Simulation summary

We ran a mean-field microkinetic model on optB88-vdW//rev-vdW-DF2 (worse than guessing on published processes) on thermal ALD of Ru on Ru(0001) from Ru(CO)5, then O2 (doses: 10 Pa for 2 s then 100 Pa for 10 s, with 5 s purges) (remark: this model missed its lab check; the model has no sink for the precursor's carbon, so any that stays limits growth; unlimited, CVD-like growth from an endless supply of gas) and found that its net Ru deposition per ALD cycle at 100 °C is 11 atoms/nm².